| Crystal | Theory | Remark | Carbon–carbon distance in the transition structure (bond being broken) [Å] | Magnitude of the imaginary frequency at the transition state in the rigid-slab approximation [cm-1] | net adsorbate charge at the transition state from Bader analysis [e] | Zero-point energy correction to the forward activation energy [eV] |
|---|---|---|---|---|---|---|
| the reaction cyclo[CCCHCHCH]* → CCHCHCHC* on Mo/Si-terminated tetragonal MoSi2(110) | rev-vdW-DF2 | a much lower path may exist | 1.95 | 277 | -1.58 | -0.13 |
| CCCCC* → CCCC* + C* on Rh(111) | rev-vdW-DF2 | - | 2.07 | 352 | -1.07 | -0.04 |
| CH₃CC* dissociation to CH₃* + C2* on RuAl(100)-Al | rev-vdW-DF2 | - | 2.05 | 383 | -2.48 | -0.08 |
| cyclo[CCHCHCHCH]_ad → CHCHCHCHC_ad on the (111) surface of Ni | rev-vdW-DF2 | - | 1.92 | 355 | -0.70 | -0.06 |